{"compound": "SmPN2", "space_group": "Pmmn, #59", "method": "a model fitted to full electron-phonon transport (PBEsol, on bands fitted to HSE06's)", "p-type PF_max (averaged over directions, model fitted to full electron-phonon matrix elements) [μW/(cm K²)]": 6.5}
{"compound": "thortveitite (Sc2Si2O7)", "space_group": "C2/m, #12", "system": "carriers: holes", "method": "a model fitted to full electron-phonon transport (PBEsol, on bands fitted to HSE06's)", "p-type PF_max (averaged over directions, model fitted to full electron-phonon matrix elements) [μW/(cm K²)]": 3.3}
{"compound": "W4Te2Se3S3", "space_group": "R3m, #160", "system": "carriers: holes", "method": "a model fitted to full electron-phonon transport (PBEsol, on bands fitted to HSE06's, with spin-orbit coupling)", "p-type PF_max (averaged over directions, model fitted to full electron-phonon matrix elements) [μW/(cm K²)]": 21}
{"compound": "ZnBe3Se4", "space_group": "P6_3mc, #186", "system": "carriers: holes", "method": "a model fitted to full electron-phonon transport (PBEsol, on bands fitted to HSE06's, with spin-orbit coupling)", "p-type PF_max (averaged over directions, model fitted to full electron-phonon matrix elements) [μW/(cm K²)]": 8.2}
{"compound": "RuBr2", "space_group": "P-3m1, #164", "system": "carriers: holes", "method": "a model fitted to full electron-phonon transport (PBEsol, on bands fitted to HSE06's, with spin-orbit coupling)", "p-type PF_max (averaged over directions, model fitted to full electron-phonon matrix elements) [μW/(cm K²)]": 37}
{"compound": "TmAgSe2", "space_group": "P-3m1, #164", "system": "carriers: holes", "method": "a model fitted to full electron-phonon transport (PBEsol, on bands fitted to HSE06's)", "p-type PF_max (averaged over directions, model fitted to full electron-phonon matrix elements) [μW/(cm K²)]": 7.2}
{"compound": "InAl3Sb4", "space_group": "P3m1, #156", "system": "carriers: holes", "method": "a model fitted to full electron-phonon transport (PBEsol, on bands fitted to HSE06's, with spin-orbit coupling)", "p-type PF_max (averaged over directions, model fitted to full electron-phonon matrix elements) [μW/(cm K²)]": 14}
{"compound": "CdZnTe2", "space_group": "I-42d", "method": "a model fitted to full electron-phonon transport (PBEsol, on bands fitted to HSE06's, with spin-orbit coupling)", "p-type PF_max (averaged over directions, model fitted to full electron-phonon matrix elements) [μW/(cm K²)]": 16}
{"compound": "BC2N", "space_group": "R3m", "system": "carriers: holes", "method": "a model fitted to full electron-phonon transport (PBEsol, on bands fitted to HSE06's, with spin-orbit coupling)", "p-type PF_max (averaged over directions, model fitted to full electron-phonon matrix elements) [μW/(cm K²)]": 170}
{"compound": "BeTe", "space_group": "F-43m", "method": "a model fitted to full electron-phonon transport (PBEsol, on bands fitted to HSE06's, with spin-orbit coupling)", "p-type PF_max (averaged over directions, model fitted to full electron-phonon matrix elements) [μW/(cm K²)]": 27}
{"compound": "InGa2Al2Sb5", "space_group": "C2, #5", "system": "carriers: holes", "method": "a model fitted to full electron-phonon transport (PBEsol, on bands fitted to HSE06's, with spin-orbit coupling)", "p-type PF_max (averaged over directions, model fitted to full electron-phonon matrix elements) [μW/(cm K²)]": 31}
{"compound": "AgMg2AlTe4", "space_group": "I-42m", "system": "carriers: holes", "method": "a model fitted to full electron-phonon transport (PBEsol, on bands fitted to HSE06's, with spin-orbit coupling)", "p-type PF_max (averaged over directions, model fitted to full electron-phonon matrix elements) [μW/(cm K²)]": 6.8}
{"compound": "InAlSb2", "space_group": "I-42d, #122", "system": "carriers: holes", "method": "a model fitted to full electron-phonon transport (PBEsol, on bands fitted to HSE06's, with spin-orbit coupling)", "p-type PF_max (averaged over directions, model fitted to full electron-phonon matrix elements) [μW/(cm K²)]": 28}
{"compound": "WMoSe2S2", "space_group": "P-6m2, #187", "system": "carriers: holes", "method": "a model fitted to full electron-phonon transport (PBEsol, on bands fitted to HSE06's, with spin-orbit coupling)", "p-type PF_max (averaged over directions, model fitted to full electron-phonon matrix elements) [μW/(cm K²)]": 90}
{"compound": "zinc-blende CdTe", "method": "a model fitted to full electron-phonon transport (PBEsol, on bands fitted to HSE06's, with spin-orbit coupling)", "p-type PF_max (averaged over directions, model fitted to full electron-phonon matrix elements) [μW/(cm K²)]": 14}
{"compound": "Y2TeS2", "space_group": "P-3m1, #164", "system": "carriers: holes", "method": "a model fitted to full electron-phonon transport (PBEsol, on bands fitted to HSE06's, with spin-orbit coupling)", "p-type PF_max (averaged over directions, model fitted to full electron-phonon matrix elements) [μW/(cm K²)]": 2.8}
{"compound": "TiO2", "space_group": "Pmmn, #59", "system": "carriers: both", "method": "a model fitted to full electron-phonon transport (PBEsol, on bands fitted to HSE06's)", "remark": "not converged", "p-type PF_max (averaged over directions, model fitted to full electron-phonon matrix elements) [μW/(cm K²)]": 11}
{"compound": "half-Heusler TiCoSb", "system": "carriers: holes", "method": "a model fitted to full electron-phonon transport (PBEsol, on bands fitted to HSE06's, with spin-orbit coupling)", "p-type PF_max (averaged over directions, model fitted to full electron-phonon matrix elements) [μW/(cm K²)]": 36}
{"compound": "wurtzite MgTe", "space_group": "P63mc", "system": "carriers: holes", "method": "a model fitted to full electron-phonon transport (PBEsol, on bands fitted to HSE06's, with spin-orbit coupling)", "p-type PF_max (averaged over directions, model fitted to full electron-phonon matrix elements) [μW/(cm K²)]": 6.4}
{"compound": "ZnBeS2", "space_group": "I-42d, #122", "system": "carriers: both", "method": "a model fitted to full electron-phonon transport (PBEsol, on bands fitted to HSE06's, with spin-orbit coupling)", "p-type PF_max (averaged over directions, model fitted to full electron-phonon matrix elements) [μW/(cm K²)]": 14}
{"compound": "Cs4Rb4Au7Br", "space_group": "P-43m", "system": "carriers: holes", "method": "a model fitted to full electron-phonon transport (PBEsol, on bands fitted to HSE06's)", "p-type PF_max (averaged over directions, model fitted to full electron-phonon matrix elements) [μW/(cm K²)]": 3.1}
{"compound": "SiC", "space_group": "P-3m1, #164", "system": "carriers: holes", "method": "a model fitted to full electron-phonon transport (PBEsol, on bands fitted to HSE06's, with spin-orbit coupling)", "p-type PF_max (averaged over directions, model fitted to full electron-phonon matrix elements) [μW/(cm K²)]": 39}
{"compound": "GaSiAsSe", "space_group": "R3m, #160", "system": "carriers: holes", "method": "a model fitted to full electron-phonon transport (PBEsol, on bands fitted to HSE06's, with spin-orbit coupling)", "p-type PF_max (averaged over directions, model fitted to full electron-phonon matrix elements) [μW/(cm K²)]": 13}
{"compound": "chalcopyrite CuBS2", "system": "carriers: holes", "method": "a model fitted to full electron-phonon transport (PBEsol, on bands fitted to HSE06's, with spin-orbit coupling)", "p-type PF_max (averaged over directions, model fitted to full electron-phonon matrix elements) [μW/(cm K²)]": 30}
{"compound": "HgCd2BeTe4", "space_group": "I-42m, #121", "method": "a model fitted to full electron-phonon transport (PBEsol, on bands fitted to HSE06's, with spin-orbit coupling)", "p-type PF_max (averaged over directions, model fitted to full electron-phonon matrix elements) [μW/(cm K²)]": 15}